crystal & symmetry & system & functional & remark & result \\
\hline
BN & - & Cu hopping between interstitial positions, hexagonal, neutral charge state, unpaired electrons: 1 & RPA+ on HSE06's orbitals & The program warned of lost_moment; this method missed its lab check & ΔE_m for migration in the (0 0 1) plane 0.20 eV \\
ZrO₂ & P2₁/c, #14 & He hopping between interstitial positions, monoclinic, neutral charge state & r²SCAN & - & ΔE_m for migration in the (1 0 0) plane 1.62 eV; upper bound on the 3D migration barrier 3.22 eV \\
Ti₄GeSi₃ & P2₁/m, #11 & Si vacancy hopping, path: the easiest & r2SCAN on a learned potential's paths & - & migration energy barrier 1.17 eV \\
Ge & - & Ca migration by the interstitial mechanism, diamond-cubic, charge +2 & r²SCAN & - & energy barrier for migration in three dimensions 1.41 eV \\
CuAu-ordered CuAlSe₂ & P-4m2, #115 & Cu vacancy hopping, ion charge: 1, path: the easiest & HSE06 on a learned potential's paths & - & migration energy barrier 0.57 eV \\
SiC & - & N–vacancy pair moving on the C sublattice, 3C, 2+ charge state, unpaired electrons: 1 & RPA+ on HSE06's orbitals & HSE06's own value at that k-point differs by 0.34 eV from that with the cell's usual sampling, so the defect's levels disperse or its state differs; The program warned of lost_moment; this method missed its lab check & energy barrier for migration in three dimensions 4.44 eV \\
GeO₂ & P3₁21, #152 & Al hopping between interstitial positions, α-quartz, 3+ charge state & HSE & - & E_m along [0 0 1] 0.41 eV \\
YF₃ & - & Cu hopping between interstitial positions, orthorhombic, 2+ charge state, unpaired electrons: 1 & r²SCAN & this method missed its lab check & E_m along [0 1 0] 1.70 eV \\
Pm₃SmO₆ & R-3, #148 & O vacancy hopping, ion charge: -2, path: the easiest & r2SCAN on a learned potential's paths & - & migration energy barrier 0.95 eV \\
La₂O₃ & - & Ni hopping between interstitial positions, hexagonal, neutral charge state & HSE & this method missed its lab check & ΔE_m for migration in the (0 0 1) plane 0.82 eV \\
ZnTe & - & As migration by the interstitial mechanism, zinc-blende, charge +1 & r²SCAN & this method missed its lab check & energy barrier for migration in three dimensions 0.73 eV \\
Y₃Al₅O₁₂ & - & Li hopping between interstitial positions, garnet, 1+ charge state & r²SCAN & this method missed its lab check & energy barrier for migration in three dimensions 0.27 eV \\